Relaxed structures from a DFT study of these cases:
- C on O's site with added H near the interface of amorphous SiO2 on β-Ga2O3(-201)
- C on O's site near the interface of amorphous SiO2 on β-Ga2O3(-201)

They can include metastable forms and reference structures, such as a clean host or a free molecule. Learned potentials proposed many of the starting structures, and made any amorphous part.

A periodic cell (CGa60O155Si33, charge -2), relaxed in HSE06:
249
Lattice="10.5862 0 0 0.3246 10.5813 0 0 0 27.0751" pbc="T T T"
Ga 4.069 6.863 0.348
Ga 7.96 0.617 0.357
Ga 10.229 2.922 0.679
Ga 1.726 4.788 0.714
O 9.742 1.142 0.824
O 3.476 5.189 0.852
O 5.79 7.209 0.933
O 8.006 9.426 0.893
O 1.4 3.046 1.105
O 8.944 6.58 1.063
O 2.04 0.351 1.202
O 10.73 8.921 1.259
O 6.897 1.671 1.379
O 2.99 8.031 1.39
Ga 6.342 8.874 1.362
O 4.081 2.404 1.482
O 6.257 4.503 1.469
O 5.091 10.14 1.524
O 9.022 3.905 1.568
O 0.784 6.021 1.67
Ga 4.524 4.109 2.229
Ga 0.109 0.104 2.281
Ga 5.282 1.238 2.34
Ga 7.401 3.253 2.301
Ga 6.545 6.127 2.348
Ga 8.998 8.488 2.273
Ga 2.439 2.118 2.41
Ga 1.434 7.576 2.448
Ga 3.484 9.64 2.434
Ga 9.646 5.499 2.561
O 7.173 8.033 2.981
O 9.481 10.086 3.243
O 0.737 1.562 3.284
O 1.663 9.345 3.325
O 2.933 3.709 3.384
O 5.031 5.705 3.379
O 10.009 7.321 3.413
O 3.433 0.769 3.459
O 5.745 2.893 3.451
O 7.914 5.354 3.457
O 6.342 0.111 3.606
O 8.505 2.285 3.62
O 10.693 4.388 3.7
O 4.52 8.551 3.652
O 2.296 6.54 3.759
Ga 7.997 0.627 4.183
Ga 10.184 2.705 4.216
Ga 1.803 4.838 4.244
Ga 4.007 6.9 4.268
Ga 6.163 9.073 4.274
Ga 1.479 9.459 5.239
Ga 3.345 0.963 5.319
Ga 5.547 3.1 5.271
Ga 7.724 5.256 5.315
Ga 9.88 7.365 5.298
O 5.043 1.418 5.83
O 7.241 3.57 5.831
O 9.429 5.676 5.85
O 0.995 7.783 5.803
O 3.17 9.848 5.809
O 10.57 0.081 5.976
O 7.83 0.749 6.037
O 2.172 2.173 6.043
O 6.524 6.462 5.989
O 8.659 8.556 5.955
O 10.028 2.847 6.063
O 4.385 4.282 6.063
O 1.623 4.947 6.088
O 3.794 7.056 6.093
O 5.96 9.19 6.075
Ga 6.029 0.391 7.129
Ga 0.612 1.597 7.104
Ga 8.239 2.491 7.107
Ga 2.81 3.699 7.095
Ga 10.432 4.584 7.125
Ga 4.996 5.835 7.087
Ga 2.019 6.7 7.087
Ga 7.147 7.959 7.104
Ga 4.172 8.829 7.126
Ga 9.323 10.092 7.053
O 9.433 1.242 8.086
O 6.66 1.944 8.105
O 1.023 3.343 8.135
O 8.859 4.02 8.121
O 3.217 5.442 8.097
O 0.473 6.127 8.106
O 5.387 7.579 8.08
O 2.616 8.232 8.088
O 10.393 8.937 8.139
O 7.56 9.707 8.054
O 4.771 10.399 8.058
O 8.217 6.832 8.241
O 1.663 0.493 8.26
O 3.835 2.63 8.301
O 6.062 4.785 8.273
Ga 9.878 7.325 8.841
Ga 1.437 9.429 8.843
Ga 5.488 3.154 8.883
Ga 3.315 0.972 8.961
Ga 7.719 5.201 8.963
Ga 9.245 1.34 10.02
Ga 0.861 3.41 10.042
Ga 3.076 5.518 9.958
Ga 5.236 7.662 9.971
Ga 7.454 9.771 9.965
O 9.217 10.112 10.248
O 6.978 8.046 10.33
O 0.433 1.706 10.501
O 4.758 5.974 10.473
O 2.552 3.879 10.562
O 5.862 0.254 10.694
O 5.377 3.328 10.725
O 9.763 7.345 10.683
O 4.151 8.916 10.667
O 1.27 9.383 10.663
O 3.139 1.165 10.755
O 10.243 4.58 10.839
O 7.565 5.268 10.808
O 1.988 6.706 10.847
C 8.174 2.189 11.374
Ga 6.323 1.873 11.585
Ga 10.171 9.212 11.649
Ga 0.325 6.166 11.665
Ga 7.895 7.093 11.675
Ga 2.625 8.428 11.686
Ga 1.431 0.751 11.915
Ga 3.542 2.808 11.929
Ga 5.731 4.964 11.881
Ga 8.68 3.995 11.955
Ga 4.667 10.444 11.958
O 8.515 8.783 12.418
O 6.261 6.618 12.592
O 2.922 10.054 12.64
O 10.351 0.169 12.665
O 4.836 1.611 12.668
O 4.087 4.473 12.8
O 0.701 7.87 12.835
O 1.951 2.322 12.888
O 1.239 5.112 12.931
O 8.967 6.039 12.934
Ga 8.991 1.394 12.993
O 3.579 7.394 12.973
O 6.868 3.989 13.234
Ga 2.893 5.775 13.199
O 5.735 9.433 13.264
O 9.689 3.096 13.467
Ga 5.288 7.702 13.716
Ga 0.833 3.487 13.764
Ga 7.513 9.469 13.796
O 7.8 0.538 14.26
Si 8.533 6.581 14.468
Si 0.715 7.816 14.472
O 7.473 7.801 14.608
Si 7.007 3.993 14.873
O 1.805 6.664 14.939
O 1.133 9.259 15.027
O 9.912 7.234 15.057
O 7.965 5.279 15.245
O 4.835 7.254 15.401
O 7.623 2.628 15.461
O 1.082 4.07 15.466
O 5.567 4.202 15.633
O 9.643 0.464 15.74
Si 8.13 1.141 16.001
Si 1.651 5.435 16.046
Si 0.783 10.4 16.128
O 1.546 1.026 16.291
O 3.21 5.241 16.375
O 3.563 2.737 16.575
O 6.979 0.132 16.686
Si 4.349 4.143 16.675
Si 4.952 7.956 16.8
O 4.039 9.318 16.914
O 0.743 6.008 17.239
O 6.493 8.332 17.179
Si 2.39 1.935 17.335
O 8.675 1.733 17.493
O 0.786 9.536 17.49
Si 6.923 9.708 17.901
O 4.387 7.063 18.047
O 8.053 4.213 18.227
O 4.826 4.474 18.208
O 1.468 2.864 18.302
O 3.206 0.996 18.353
Si 3.997 10.051 18.363
Si 8.397 2.7 18.688
Si 0.222 6.259 18.736
O 5.579 10.075 18.81
O 9.204 6.442 18.878
O 8.187 9.49 18.915
Si 5.009 5.905 18.96
Si 1.194 9.144 18.984
O 6.579 6.236 19.133
Si 7.973 5.463 19.241
O 2.784 9.361 19.235
O 0.913 7.589 19.303
O 7.093 2.203 19.553
O 9.75 2.762 19.61
Si 0.657 3.371 19.609
O 0.645 4.985 19.615
O 10.709 10.014 19.873
Si 9.126 9.764 20.202
O 4.305 5.94 20.419
O 8.032 4.881 20.754
O 8.176 0.416 21.027
Si 6.996 1.508 21.007
O 1.346 3.019 21.024
O 5.545 0.826 21.299
O 9.148 8.537 21.275
O 3.353 10.213 21.747
Si 4.409 5.535 21.983
Si 4.168 0.77 22.144
O 3.521 2.227 22.09
O 7.346 2.647 22.107
Si 7.33 4.265 22.07
O 5.766 4.673 22.175
Si 2.321 3.275 22.274
O 3.05 4.715 22.342
O 0.895 8.74 22.57
Si 9.825 8.615 22.742
Si 2.177 9.733 22.818
O 4.5 6.802 22.99
O 1.196 0.543 23.268
O 8.232 4.831 23.281
O 9.301 7.293 23.529
O 9.262 9.951 23.49
O 4.543 0.507 23.697
O 1.467 3.047 23.664
O 3.062 9.164 24.039
Si 8.258 6.192 24.149
Si 0.917 1.685 24.348
O 6.732 6.644 24.272
Si 5.218 7.165 24.42
Si 4.395 9.885 24.647
O 9.923 1.565 24.681
O 5.518 8.755 24.657
Si 8.981 0.224 24.861
O 7.671 0.729 25.627
O 8.706 5.835 25.638
O 4.286 6.683 25.628
O 1.658 1.414 25.776
O 9.901 9.703 25.907
O 4.062 10.469 26.119
O 10.805 7.246 26.312
O 1.777 9.384 26.319
Si 2.238 0.173 26.657
O 10.686 4.653 26.721
Si 0.349 8.795 26.696
Si 9.779 6.064 26.798

A periodic cell (CGa60O155Si33, charge +3, net moment 1 μB), relaxed in HSE06:
249
Lattice="10.5862 0 0 0.3246 10.5813 0 0 0 27.0751" pbc="T T T"
Ga 8.03 0.552 0.273
Ga 4.131 6.776 0.283
Ga 10.303 2.887 0.555
Ga 1.787 4.745 0.635
O 9.781 1.125 0.798
O 8.075 9.371 0.841
O 3.524 5.14 0.901
O 5.83 7.132 0.921
O 9.033 6.569 1.041
O 2.062 0.343 1.178
O 1.424 3.052 1.164
Ga 6.408 8.803 1.203
O 10.808 8.885 1.209
O 6.972 1.605 1.317
O 3.059 7.967 1.32
O 4.114 2.357 1.419
O 6.322 4.478 1.43
O 5.151 10.064 1.431
O 9.116 3.861 1.52
O 0.862 5.955 1.642
Ga 4.587 4.051 2.145
Ga 0.171 0.072 2.19
Ga 5.337 1.17 2.187
Ga 7.484 3.203 2.158
Ga 9.075 8.41 2.178
Ga 6.605 6.089 2.329
Ga 3.537 9.578 2.317
Ga 2.492 2.067 2.372
Ga 1.508 7.522 2.359
Ga 9.731 5.447 2.487
O 7.231 7.991 2.927
O 9.552 10.023 3.175
O 0.803 1.484 3.289
O 5.813 2.833 3.319
O 1.753 9.271 3.262
O 3.495 0.705 3.396
O 8.004 5.342 3.425
O 10.099 7.271 3.368
O 3.059 3.606 3.457
O 5.145 5.61 3.451
O 6.348 0.116 3.571
O 8.525 2.285 3.595
O 4.538 8.523 3.63
O 0.151 4.375 3.719
O 2.351 6.498 3.74
Ga 8.051 0.579 4.009
Ga 10.236 2.666 4.101
Ga 6.208 9.039 4.141
Ga 1.876 4.781 4.165
Ga 4.07 6.854 4.193
Ga 5.636 3.034 5.064
Ga 1.613 9.354 5.119
Ga 3.416 0.928 5.212
Ga 7.796 5.203 5.238
Ga 9.998 7.254 5.205
O 5.086 1.423 5.829
O 7.269 3.537 5.819
O 1.078 7.728 5.809
O 3.247 9.836 5.817
O 7.947 0.636 5.906
O 9.471 5.626 5.889
O 8.781 8.421 5.938
O 0.456 10.544 5.914
O 10.114 2.775 6.003
O 6.062 9.135 5.993
O 2.276 2.106 6.07
O 1.717 4.883 6.06
O 6.62 6.356 6.063
O 3.887 6.986 6.064
O 4.64 4.051 6.324
Ga 6.164 0.276 6.935
Ga 8.377 2.383 6.909
Ga 9.479 9.957 6.864
Ga 0.726 1.469 6.979
Ga 2.093 6.655 7.031
Ga 7.267 7.879 7.019
Ga 4.261 8.808 7.037
Ga 2.781 3.642 7.13
Ga 10.496 4.516 7.06
Ga 5.072 5.865 7.125
O 9.562 1.113 7.92
O 6.78 1.859 7.908
Ga 5.497 3.125 7.871
O 7.689 9.639 7.951
O 1.054 3.303 8.139
O 8.933 3.893 8.124
O 3.274 5.406 8.065
O 0.552 6.035 8.13
O 5.476 7.61 8.054
O 2.744 8.178 8.104
O 10.476 8.867 8.148
O 4.936 10.342 8.089
O 1.717 0.461 8.319
O 3.842 2.626 8.417
O 6.056 4.769 8.444
O 8.236 6.81 8.361
Ga 9.958 7.249 8.822
Ga 1.528 9.354 8.829
Ga 3.413 0.904 8.92
Ga 7.797 5.097 8.896
Ga 9.449 1.166 9.738
Ga 7.666 9.713 9.765
Ga 3.025 5.596 9.879
Ga 5.192 7.895 9.863
Ga 0.834 3.466 9.998
O 9.377 10.021 10.232
O 4.674 6.203 10.383
O 0.361 1.786 10.548
O 6.906 8.237 10.454
O 6.748 0.804 10.571
C 7.699 1.65 10.596
O 2.507 3.98 10.59
O 1.932 6.844 10.674
O 9.749 7.29 10.719
O 4.149 9.088 10.727
O 1.305 9.467 10.692
O 3.201 1.129 10.761
O 7.585 5.224 10.823
O 10.223 4.562 10.968
O 7.589 2.588 11.454
Ga 5.763 5.254 11.492
Ga 0.46 6.194 11.633
Ga 7.949 7.159 11.659
Ga 2.611 8.404 11.695
Ga 10.222 9.184 11.683
Ga 3.45 2.733 11.765
O 5.075 3.634 11.764
Ga 1.339 0.742 11.896
Ga 8.732 4.251 12.181
Ga 4.432 10.428 12.173
O 8.576 8.774 12.474
O 6.304 6.591 12.592
O 10.252 0.235 12.673
O 2.733 10.031 12.745
Ga 6.179 2.312 12.841
O 1.903 2.362 12.814
O 4.599 1.483 12.887
O 1.367 5.222 12.931
O 3.598 7.348 12.919
O 0.662 7.9 12.865
O 8.843 6.001 13.057
O 5.645 9.406 13.173
O 9.68 3.045 13.342
O 7.414 0.831 13.588
O 7.006 3.774 13.627
Ga 7.4 9.574 13.608
Ga 9.194 1.29 13.681
Ga 0.872 3.607 13.685
Ga 5.302 7.668 13.742
Ga 2.926 5.903 13.79
Si 0.556 7.922 14.507
O 7.309 7.907 14.539
Si 8.377 6.672 14.55
O 0.866 9.424 14.994
O 1.625 6.803 15.075
O 9.739 7.375 15.073
Si 6.985 4.048 15.251
O 0.851 4.178 15.403
O 7.846 5.415 15.434
O 4.71 7.272 15.399
O 9.367 0.66 15.583
O 7.621 2.666 15.842
O 5.474 4.217 15.8
Si 1.436 5.477 16.128
Si 0.593 10.523 16.145
O 1.276 1.189 16.27
O 3.026 5.302 16.372
O 3.354 2.82 16.491
Si 8.138 1.335 16.587
Si 4.152 4.192 16.759
Si 4.823 7.994 16.818
O 6.977 0.284 16.933
O 3.862 9.32 16.91
O 6.364 8.465 17.102
Si 2.219 2.034 17.333
O 0.51 5.977 17.303
O 0.484 9.695 17.487
O 9.01 1.716 17.855
Si 6.771 9.721 18.029
O 4.318 7.082 18.063
O 3.091 1.057 18.234
O 1.359 2.983 18.318
O 8.198 4.179 18.313
O 4.566 4.489 18.291
Si 3.819 10.1 18.347
Si 10.699 6.31 18.84
O 5.388 10.084 18.831
Si 8.56 2.765 19.012
Si 4.906 5.922 19.017
O 6.502 6.142 18.992
O 9.107 6.48 19.011
Si 0.975 9.266 18.992
O 8 9.433 19.031
O 0.79 7.696 19.229
O 2.56 9.506 19.191
Si 7.905 5.45 19.297
O 7.179 2.212 19.636
O 0.676 5.1 19.728
Si 0.756 3.488 19.759
O 10.499 10.099 19.889
O 9.856 2.872 19.956
Si 8.96 9.729 20.316
O 4.303 6.006 20.499
O 7.883 4.852 20.784
O 1.634 3.074 21.017
Si 6.902 1.532 21.092
O 7.969 0.336 21.157
O 5.383 1 21.176
O 9.127 8.467 21.306
O 3.28 10.34 21.735
Si 4.396 5.613 22.082
Si 4.148 0.806 22.201
O 7.276 2.649 22.191
Si 7.257 4.267 22.162
O 5.711 4.697 22.281
Si 2.372 3.342 22.432
O 3.542 2.255 22.512
O 3.048 4.804 22.477
O 0.919 8.768 22.528
Si 9.868 8.574 22.751
Si 2.174 9.777 22.835
O 4.552 6.911 23.029
O 8.223 4.84 23.304
O 1.182 0.548 23.382
O 9.278 9.909 23.464
O 4.778 0.27 23.587
O 9.407 7.247 23.553
O 1.331 3.118 23.681
O 3.109 9.174 24.001
Si 8.299 6.208 24.154
O 6.808 6.768 24.254
Si 0.817 1.744 24.366
Si 5.261 7.144 24.49
O 9.818 1.593 24.644
Si 4.423 9.878 24.663
Si 8.959 0.199 24.812
O 5.421 8.686 25.02
O 7.628 0.637 25.583
O 8.723 5.82 25.647
O 4.357 6.432 25.608
O 1.484 1.521 25.856
O 9.941 9.721 25.885
O 3.688 0.122 26.001
O 0.288 7.236 26.268
O 1.828 9.42 26.275
Si 2.204 0.26 26.601
Si 0.408 8.794 26.628
O 0.169 4.63 26.661
Si 9.846 6.054 26.743

A periodic cell (Ga60O156Si33), relaxed in r2SCAN:
249
Lattice="10.5862 0 0 0.3246 10.5813 0 0 0 27.0751" pbc="T T T"
Ga 4.14 6.763 0.324
Ga 8.019 0.545 0.351
Ga 10.296 2.857 0.601
Ga 1.804 4.714 0.668
O 9.8 1.081 0.816
O 3.55 5.104 0.888
O 5.864 7.115 0.9
O 8.087 9.343 0.86
O 1.44 3.004 1.147
O 9.031 6.535 1.052
O 2.07 0.323 1.206
O 10.806 8.863 1.224
O 3.062 7.95 1.344
Ga 6.415 8.79 1.274
O 6.964 1.597 1.378
O 6.335 4.431 1.446
O 4.141 2.331 1.46
O 9.103 3.836 1.535
O 5.159 10.056 1.452
O 0.867 5.938 1.643
Ga 0.184 0.039 2.24
Ga 4.607 4.023 2.228
Ga 9.086 8.389 2.216
Ga 5.344 1.156 2.3
Ga 7.479 3.185 2.268
Ga 6.633 6.056 2.321
Ga 2.504 2.041 2.396
Ga 1.518 7.488 2.403
Ga 3.563 9.549 2.364
Ga 9.74 5.413 2.517
O 7.255 7.939 2.944
O 9.563 9.992 3.213
O 0.826 1.461 3.312
O 1.76 9.243 3.276
O 3.52 0.666 3.417
O 5.821 2.818 3.437
O 3.036 3.594 3.426
O 8.013 5.283 3.438
O 5.142 5.61 3.395
O 10.116 7.239 3.388
O 6.4 0.035 3.571
O 8.572 2.225 3.594
O 4.581 8.473 3.631
O 0.18 4.329 3.708
O 2.368 6.464 3.759
Ga 8.069 0.549 4.099
Ga 10.256 2.633 4.16
Ga 1.895 4.746 4.225
Ga 4.094 6.807 4.238
Ga 6.246 8.979 4.204
Ga 1.605 9.317 5.148
Ga 9.996 7.233 5.247
Ga 3.456 0.849 5.258
Ga 5.651 3.005 5.258
Ga 7.829 5.15 5.276
O 5.138 1.312 5.787
O 7.352 3.477 5.814
O 1.083 7.69 5.836
O 3.256 9.75 5.804
O 9.521 5.575 5.873
O 8.771 8.406 5.946
O 0.446 10.521 5.897
O 7.957 0.631 5.969
O 10.136 2.739 6.036
O 6.075 9.072 6.028
O 2.33 2.054 6.083
O 4.494 4.155 6.11
O 1.73 4.831 6.087
O 6.635 6.298 6.068
O 3.914 6.937 6.078
Ga 9.453 9.952 6.9
Ga 6.133 0.297 7.044
Ga 0.746 1.462 6.962
Ga 2.139 6.561 7.016
Ga 4.306 8.7 7.024
Ga 8.345 2.392 7.069
Ga 10.552 4.475 7.087
Ga 5.12 5.665 7.146
Ga 7.251 7.836 7.081
Ga 2.963 3.566 7.156
O 9.629 1.053 7.972
O 6.779 1.839 7.979
O 7.679 9.617 8
O 4.85 10.28 8.012
O 1.138 3.248 8.133
O 8.992 3.893 8.14
O 3.321 5.348 8.092
O 0.591 6.024 8.129
O 5.496 7.494 8.072
O 2.776 8.073 8.078
O 10.446 8.898 8.219
O 1.675 0.408 8.332
O 8.287 6.747 8.302
O 3.971 2.514 8.438
O 6.111 4.576 8.435
Ga 9.975 7.219 8.833
Ga 1.612 9.222 8.802
Ga 7.802 5.071 8.918
Ga 3.396 0.835 8.958
Ga 5.665 2.857 9.134
Ga 10.115 0.641 9.682
Ga 7.51 9.798 9.832
Ga 3.076 5.626 9.904
Ga 5.221 7.79 9.906
Ga 0.866 3.504 9.978
O 6.966 8.128 10.368
O 5.654 0.076 10.49
O 6.275 1.394 10.479
O 4.727 6.125 10.483
O 1.044 9.754 10.503
O 9.065 10.382 10.519
O 2.539 4.009 10.591
O 4.045 8.971 10.637
O 0.364 1.895 10.672
O 1.964 6.936 10.667
O 9.799 7.398 10.691
O 3.11 1.172 10.768
O 10.311 4.72 10.82
O 7.609 5.277 10.798
O 5.271 3.51 10.997
O 8.142 2.612 11.542
Ga 7.955 7.123 11.603
Ga 5.801 5.12 11.717
Ga 0.482 6.276 11.671
Ga 10.166 9.237 11.713
Ga 3.554 2.82 11.815
Ga 2.705 8.323 11.847
Ga 1.447 0.816 11.986
Ga 8.87 4.257 12.003
Ga 4.567 10.482 11.996
Ga 6.408 2.17 12.315
O 8.582 8.709 12.487
O 6.343 6.6 12.632
O 10.341 0.26 12.68
O 2.834 10.011 12.664
O 4.703 1.597 12.762
Ga 9.084 1.554 12.803
O 0.735 7.984 12.816
O 1.989 2.402 12.894
O 1.412 5.267 12.928
O 8.926 6.02 12.948
O 3.628 7.223 13.001
Ga 3.307 5.392 13.139
O 5.635 9.409 13.157
O 7.457 0.806 13.367
O 9.767 3.204 13.379
O 6.626 3.828 13.379
Ga 7.417 9.591 13.578
Ga 0.919 3.652 13.747
Ga 5.314 7.675 13.78
Si 8.387 6.672 14.441
Si 0.599 7.959 14.493
O 7.332 7.932 14.551
Si 6.857 4.02 15
O 9.758 7.356 14.98
O 0.859 9.478 14.956
O 1.667 6.943 15.111
O 7.779 5.366 15.206
O 0.939 4.265 15.44
O 4.791 7.3 15.455
O 7.56 2.661 15.578
O 9.242 0.505 15.654
O 5.445 4.217 15.774
Si 1.529 5.622 16.06
Si 0.483 10.56 16.097
O 1.157 1.264 16.249
Si 8.081 1.378 16.418
O 3.094 5.391 16.372
O 3.303 2.874 16.529
Si 4.147 4.237 16.739
Si 4.828 8.065 16.831
O 6.85 0.432 16.91
O 3.865 9.398 16.894
O 6.359 8.549 17.169
Si 2.111 2.096 17.297
O 0.593 6.039 17.303
O 0.543 9.705 17.459
O 8.888 1.871 17.719
Si 6.732 9.869 18.01
O 4.277 7.182 18.092
O 2.942 1.099 18.235
O 1.276 3.043 18.323
O 8.062 4.289 18.273
O 4.597 4.551 18.28
Si 3.782 10.174 18.326
Si 10.69 6.373 18.791
O 5.347 10.224 18.833
Si 8.444 2.851 18.903
O 9.083 6.564 18.924
Si 4.871 5.995 18.998
O 6.46 6.287 19.049
Si 0.994 9.302 18.96
O 7.984 9.598 19.014
O 2.582 9.502 19.211
Si 7.866 5.567 19.259
O 0.756 7.747 19.278
O 7.091 2.277 19.593
Si 0.637 3.546 19.732
O 0.575 5.16 19.743
O 9.725 2.939 19.887
O 10.531 10.172 19.864
Si 8.982 9.841 20.273
O 4.241 6.045 20.486
O 7.882 4.98 20.765
O 1.466 3.132 21.042
O 8.038 0.463 21.142
Si 6.908 1.599 21.059
O 5.417 0.995 21.214
O 9.1 8.571 21.281
O 3.28 10.353 21.73
O 7.268 2.732 22.15
Si 7.251 4.349 22.115
Si 4.358 5.648 22.056
Si 4.13 0.85 22.177
O 5.693 4.753 22.256
O 3.501 2.31 22.367
Si 2.309 3.38 22.395
O 3.008 4.835 22.463
O 0.89 8.808 22.531
Si 9.829 8.646 22.732
Si 2.156 9.81 22.824
O 4.516 6.936 23.026
O 1.161 0.592 23.349
O 8.219 4.886 23.281
O 9.355 7.315 23.533
O 9.251 9.976 23.472
O 4.691 0.4 23.626
O 1.352 3.135 23.714
O 3.083 9.218 24.007
Si 8.287 6.24 24.153
O 6.777 6.749 24.28
Si 0.833 1.756 24.391
Si 5.237 7.18 24.48
O 9.836 1.607 24.706
Si 4.407 9.919 24.662
Si 8.965 0.211 24.859
O 5.452 8.742 24.913
O 7.641 0.643 25.646
O 8.747 5.836 25.631
O 4.32 6.52 25.618
O 1.533 1.492 25.852
O 9.957 9.683 25.868
O 3.711 0.082 26.054
O 0.302 7.213 26.28
O 1.837 9.4 26.297
Si 2.22 0.234 26.639
Si 0.414 8.772 26.649
O 0.17 4.604 26.674
Si 9.856 6.031 26.759
